Computed values

Task: estimate the GGA-PBEsol result for the band of the Si-O stretch of OH bonded to Si (mixed with the bend of OH bonded to Si; motion of the slab's own bonds; the lower in wavenumber of 2 such; 2 modes per cell) at the reacting site before the step O-MoCl4* + BEt3 → O-MoEtCl3* + BEt2Cl (earlier: MoCl5 binds at O-H and loses Cl as HCl) on α-cristobalite SiO2(101) with 4.9 single silanols per nm² (1.6 nm² cell) (remark: not checked against measurements).
Answer: IIR per cell (E ⊥ surface) 39 km/mol

Task: estimate the GGA-PBEsol result for the band of the bend of SiH bonded to two Si and Sn (the lower in wavenumber of 2 such; one mode per cell) at the reacting site after the step SiH4(g) → SiH3* + H* (at the two atoms of one dimer (bare Si and bare Sn)) on bare silicon (001) surface with a 2×1 reconstruction (supercell cross-section 2.4 nm²) (remark: not checked against measurements; the product may have lower forms).
Answer: IIR per cell (E ⊥ surface) 0.2 km/mol

Task: estimate the r2SCAN+rVV10 result for the band of the Si-H stretch of SiH3 bonded to O (the highest in wavenumber of 3 such; one mode per cell) at the reacting site before the step O-H* + O-SiH3* → (O)2SiH2* + H2 (earlier: SiH3(NiPr2) binds at O-H and loses NiPr2 as HNiPr2) on amorphous InGaZnO4 with 6.9 OH/nm² (supercell cross-section 1.2 nm²) (remark: not checked against measurements; one small patch, and a learned potential made the glass).
Answer: IIR per cell (E ⊥ surface) 35 km/mol

Q: What does r2SCAN+rVV10 give for the band of the antisymmetric Al-N stretch of NH bonded to three Al (one mode per cell) at the reacting site before the step O-H* + HfCl4 → O-HfCl3* + HCl on AlN(10-10), with one OH on each top Al and one H on each top N (0.9 nm² cell) (remark: not checked against measurements; less sure, as it couples to atoms that were held)?
A: The IIR per cell (E ⊥ surface) is 0.6 km/mol.

Q: What does r2SCAN+rVV10 give for the band of the N-H stretch of weakly hydrogen-bonded NH bonded to two Si (one mode per cell) at the reacting site before the step N-H* + Ru(EtCp)(dmpd) → N-Ru(EtCp)* + Hdmpd (dmpd = 2,4-dimethylpentadienyl) on (0001) surface of β-Si3N4 bearing 6.0 NH2 and 6.0 NH per square nanometer (supercell cross-section 1.5 nm²) (remark: not checked against measurements)?
A: The IIR per cell (E ⊥ surface) is 11 km/mol.

Q: What does GGA-PBEsol give for the band of the in-plane vibration of H bonded to three Ir (the higher in wavenumber of 2 such; one mode per cell) at the reacting site before the step NMe2* + H* → HNMe2 (earlier: HNMe2 dissociates at a bond to H) on bare Ir(111) (1.0 nm² cell) (remark: not checked against measurements)?
A: The IIR per cell (E ⊥ surface) is 0.3 km/mol.

Task: estimate the r2SCAN+rVV10 result for the band of the bend of CH bonded to two C and Ru (the 5th highest in wavenumber of 6 such; 2 modes per cell) at the reacting site after the step RuCp2 → Ru(C5H5)* + C5H5* on bare Mo(110) (1.1 nm² cell) (remark: not checked against measurements; the product may have lower forms).
Answer: IIR per cell (E ⊥ surface) 0.0 km/mol

Task: estimate the r2SCAN+rVV10 result for the band of the rock of CH3 bonded to Si (mixed with the antisymmetric Si-C stretch of CH3 bonded to Si; the 2nd highest in wavenumber of 3 such; 2 modes per cell) at the reacting site after the step SiMe3(NMe2) → SiMe3* + NMe2* on bare β-Ga2O3(010) (1.4 nm² cell) (remark: not checked against measurements; the product may have lower forms).
Answer: IIR per cell (E ⊥ surface) 3.8 km/mol

Task: estimate the GGA-PBEsol result for the band of the skeletal bend at N bonded to two C and two Ru (mixed with the antisymmetric Ru-N stretch of N bonded to two C and two Ru; the 2nd highest in wavenumber of 3 such; one mode per cell) at the reacting site after the step Ti(NMe2)4 → Ti(NMe2)3* + NMe2* on Ru(0001) with a (2×2) O adlayer at quarter-monolayer coverage in hcp hollows (supercell cross-section 1.0 nm²) (remark: not checked against measurements; the product may have lower forms).
Answer: IIR per cell (E ⊥ surface) 0.0 km/mol

Q: What does rev-vdW-DF2 give for the band of the symmetric C-H stretch of CH3 bonded to Si (3 modes per cell) at the reacting site after the step SiMe3(NMe2) → SiMe3* + NMe2* on bare (0001) surface of hexagonal La2O3 (supercell cross-section 1.2 nm²) (remark: not checked against measurements; the product may have lower forms)?
A: The IIR per cell (E ⊥ surface) is 3.5 km/mol.

Task: estimate the r2SCAN+rVV10 result for the band of the antisymmetric Hf-O stretch of O bonded to Hf and Zr (mixed with the Zr-O stretch of O bonded to Hf and Zr; antisymmetric Zr-O stretch of O bonded to Hf and three Zr; 2 modes per cell) at the reacting site after the step O-H* + O-HfCl3* → (O)2HfCl2* + HCl (earlier: HfCl4 binds at O-H and loses Cl as HCl) on (-111) facet of monoclinic ZrO2 hydroxylated to 4.5 bridging OH sites per nm² (supercell cross-section 1.3 nm²) (remark: not checked against measurements; the product may have lower forms; less sure, as it couples to atoms that were held).
Answer: IIR per cell (E ⊥ surface) 6.5 km/mol

Q: What does rev-vdW-DF2 give for the band of the scissor of SH2 bonded to Zn (3 modes per cell) at the reacting site before the step S-H* + HfCl4 → S-HfCl3* + HCl on zinc-blende ZnS(110) slab bearing two intact H2S, one SH and one H for every three surface Zn atoms (supercell cross-section 1.2 nm²) (remark: not checked against measurements)?
A: The IIR per cell (E ⊥ surface) is 2.5 km/mol.

Task: estimate the r2SCAN+rVV10 result for the band of the symmetric N-H stretch of NH2 bonded to two Hf (one mode per cell) at the reacting site before the step N-H* + SiMe3(NMe2) → N-SiMe3* + HNMe2 on aminated monoclinic HfO2(001), with 3.8 bridging NH2 and 3.8 bridging OH per nm² (1.1 nm² cell) (remark: not checked against measurements).
Answer: IIR per cell (E ⊥ surface) 1.4 km/mol

Task: estimate the r2SCAN+rVV10 result for the band of the skeletal bend at C bonded to O and Ru (mixed with the skeletal bend at Ru bonded to three Al and six C; the 3rd highest in wavenumber of 3 such; one mode per cell) at the reacting site after the step Ru(dmbd)(CO)3 → Ru(dmbd)(CO)2* + CO* (dmbd = 2,3-dimethylbutadiene) on clean Al(111) surface (supercell cross-section 1.1 nm²) (remark: not checked against measurements; the product may have lower forms).
Answer: IIR per cell (E ⊥ surface) 0.1 km/mol

Task: estimate the r2SCAN+rVV10 result for the band of the O-H stretch of hydrogen-bonded OH bonded to two Al (the lower in wavenumber of 2 such; one mode per cell) at the reacting site after the step O-H* + SiPh(OMe)3 → O-SiPh(OMe)2* + MeOH on hydroxylated α-Al2O3(0001) slab bearing 15.3 bridging OH per square nanometer of surface (supercell cross-section 1.4 nm²) (remark: not checked against measurements; the product may have lower forms).
Answer: IIR per cell (E ⊥ surface) 180 km/mol

Q: What does GGA-PBEsol give for the band of the symmetric In-O stretch of OH bonded to three In (mixed with the In-O stretch of OH bonded to Hf and In; one mode per cell) at the reacting site after the step O-H* + HfCl4 → O-HfCl3* + HCl on hydroxylated cubic bixbyite In2O3(111) at a bridging OH coverage of 3.4 per nm² (supercell cross-section 1.8 nm²) (remark: not checked against measurements; the product may have lower forms; less sure, as it couples to atoms that were held)?
A: The IIR per cell (E ⊥ surface) is 5.3 km/mol.